DFT results

1. Ga₄SSe₃Te₂ [No. 8]: DFT (PBEsol) incompressibility 25 GPa
2. Cr₅Si₂Ti [No. 115]: MACE-MPA-0 (machine-learned potential) incompressibility 219 GPa
3. AuTa₃V₈ [No. 156]: DFT (PBEsol) incompressibility 205 GPa
4. PtTi₅Zn₂ [No. 139]: MACE-MPA-0 (machine-learned potential) incompressibility 126 GPa
5. MgZn6O7 [R3m]: DFT (PBEsol) incompressibility 141 GPa
6. Ba₃Ca₂Sr [No. 123]: PET-OMat-S (machine-learned potential) incompressibility 10 GPa
7. C₂SiZr₄ [No. 63]: r2SCAN meta-GGA incompressibility 168 GPa
8. AgF₄Sr [No. 140]: SevenNet-l3i5 (machine-learned potential) incompressibility 55 GPa
9. Co₅RuTa₂ [No. 65]: r2SCAN meta-GGA incompressibility 274 GPa
10. CaO₈SrY₄ [No. 38]: SevenNet-0 (machine-learned potential) incompressibility 110 GPa
11. Ni₂YZn₄ [No. 139]: DFT (PBEsol) incompressibility 122 GPa
12. AlHfPd₅ [No. 123]: optB88-vdW incompressibility 157 GPa
13. Cd₂Hg₂SeTe₃ [No. 115]: MACE-MPA-0 (machine-learned potential) incompressibility 35 GPa
14. TiV2Mo [Fm-3m]: DFT (PBEsol) incompressibility 191 GPa
15. Ca₂GeZn₃ [No. 26]: PET-OMat-S (machine-learned potential) incompressibility 46 GPa
16. Au₉Ti [No. 12]: EAM (force field) incompressibility 157 GPa